Computed values

r2SCAN gives an In atom (bonded to 5 O; 2.56 Å from the defect) at interstitial H (charge -1; as H on metal; nearest metals In at 1.9 Å, In at 2.2 Å, In at 2.5 Å, In at 2.6 Å and Zn at 3.2 Å) in amorphous indium gallium zinc oxide with an atomic ratio of In:Ga:Zn = 4:1:1 (remark: not checked against measurements; a learned potential made the glass; usually not the lowest form at this charge; includes a lasting rearrangement of the glass; without the cell's charged background, about 0.2 eV higher per unit of positive charge; with the core hole its sign may differ) an initial-state In 1s binding-energy shift (relative to its element's mean in the defect-free film) of -0.12 eV and an initial-state In 1s binding-energy shift (relative to the same atom without the defect) of 0.00 eV.
RPBE ΔSCF on r2SCAN+rVV10 geometries predicts that an O atom (bonded to C and Hf, and to 2 Mo of the surface) of intact adsorbed Hf(OMe)4 on Mo(110), with half a layer of O in threefold hollows (2×1) (coverage 0.89 per nm²) (remark: not checked against measurements) has a core-level O 1s binding-energy shift (relative to O bonded to C and Hf in gaseous Hf(OMe)4, after adding the adsorbate-free surface's work function) of -0.42 eV.
r2SCAN+rVV10 gives a t-HfO2 (101) slab in vacuum (P42/nmc, 6 cation layers) (Miller indices referred to a 3.6 × 3.6 × 5.2 Å cell, 2 H2O adsorbed per 45 Å² surface cell on each side) (remark: not checked against measurements; sensitive to the arrangement of H) an effective coordination number in cation layer 1 (counted from the face with the higher vacuum level) of 6.3, an effective coordination number in cation layer 2 (counted from the face with the higher vacuum level) of 6.4, an effective coordination number in cation layer 3 (counted from the face with the higher vacuum level) of 6.5, an effective coordination number in cation layer 4 (counted from the face with the higher vacuum level) of 6.6, an effective coordination number in cation layer 5 (counted from the face with the higher vacuum level) of 6.4 and an effective coordination number in cation layer 6 (counted from the face with the higher vacuum level) of 6.3.
HSE06 on r2SCAN+rVV10 geometries predicts that (Zn, O)-codoped AlN in the layered hexagonal structure (buckling fixed at zero, 8.33% cation and 8.33% anion substitution, respectively) (fully relaxed Al44Zn4N44O4 supercell, one special quasi-random structure) (remark: this method missed its lab check) has a computed band gap (counting any defect levels) of 4.34 eV.
transition-state theory on r2SCAN+rVV10 predicts that an isolated Cr adatom on Ir(111) (remark: this method missed its lab check on barriers; only a scale, as the barrier is under 3 kT) has a rate per path of hopping in the easiest direction (400 °C) of 1.3e+11 s⁻¹.
RPBE predicts that substitutional Sn at the Al site of the Σ5 (310)[001] symmetric tilt grain boundary in CsCl-type NiAl (solute coverage of one atom per 0.78 nm²) (remark: not checked against measurements) has a segregation energy from a substitutional site in bulk NiAl (negative if bound) (most stable site) of -0.80 eV.
HSE06 gives cation–anion codoped Pca2₁ HfO2 (Sc on 6.25% of cation sites, F on 3.12% of anion sites) (fully relaxed Hf30Sc2O62F2 supercell, one special quasi-random structure) (remark: not checked against measurements) a mean optical permittivity of 4.35.
PBEsol + Landauer transport predicts that the hcp-Ru (21-31) twin boundary (solute: N) (interstitial occupancy, solute areal density of 3.21×10¹⁴ cm⁻²) (remark: the same calculation in r2SCAN missed its lab check on pure metals' clean boundaries; may not be converged) has a specific resistance added to the clean boundary's of 0.174 fΩ m², a specific resistance of 0.941 fΩ m², a mean electron reflection probability of 58.6 % and a Landauer conductance per area of 0.6230 ×10¹⁵ S/m².
PBEsol ΔSCF on r2SCAN+rVV10 geometries predicts that a surface N atom (bonded to 2 H and Si, and to Hf of the adsorbate; donating an H bond to N; level with the adsorbate-free surface's top heavy atom; one of 2 alike) beside the adsorbed product of the step Hf-N-H* + WF6 → Hf-N-WF5* + HF (earlier: HfCl4 binds at N-H and loses Cl as HCl, then NH3 replaces the grafted group's Cl with NH2, releasing HCl (three times)) on β-Si3N4 (0001) facet functionalized with NH2 at 6.0/nm² and NH at 6.0/nm² (at a coverage of 0.67/nm²) (remark: its lab check passed, but had no case like this; the product may have lower forms) has a core-level N 1s binding energy (from the vacuum level of the adsorbate-free surface, calibrated to one measured line) of 402.59 eV and a core-level N 1s binding-energy shift (relative to the substrate's own line) of 2.04 eV.
r2SCAN+rVV10 predicts that Ruddlesden-Popper-type Sr2TiO4 with calcium substituting for 1 of the strontium atoms in 4 formula units (stress-free, space group Cm) (remark: not checked against measurements) has a mean bond length of Sr of 2.652 Å, a shortest bond of Sr of 2.416 Å, an effective coordination number of Sr of 8.6, a largest displacement of Sr from its ideal site of 0.06 Å, a mean bond length of Ca of 2.559 Å and a shortest bond of Ca of 2.379 Å.
ωB97X-D3(BJ) predicts that the gas-phase insertion pathway from Zn(CH3)2 + SiF2 to Zn(SiF2CH3)(CH3) has a Zn-C distance (reacting bond in the first reactant) of 1.94 Å, a Zn-C Mayer bond order (reacting bond in the first reactant) of 1.01 and a Hirshfeld charge on the Zn in the first reactant of 0.48 e.
RPBE ΔSCF on r2SCAN+rVV10 geometries gives a C atom (bonded to O and Co; one of 2 alike) of intact adsorbed dicobalt hexacarbonyl tert-butylacetylene on clean Rh(111) (at a coverage of 1.01/nm²) (remark: its lab check passed, but had no case like this; at best metastable, as a reacted form is lower) a core-level C 1s binding energy (from the Fermi level, calibrated to one measured line) of 286.08 eV.